Simulation summary

formula  symmetry  theory  result
Cu₄WO₅  #5  r2SCAN  formation energy -1.19 eV/atom
Cu₆Si₈CO₂₂F₄  #2  r²SCAN+U+rVV10  volume 12.7 Å³/atom
In2AsN  P3  r²SCAN+rVV10  density 6.21 g/cm³; energy above competing phases 72 meV/atom; cohesive energy 3.47 eV/atom; states at Fermi level 0.03 per eV per atom
Zn3WO6  C2/c  r2SCAN  formation energy -1.90 eV/atom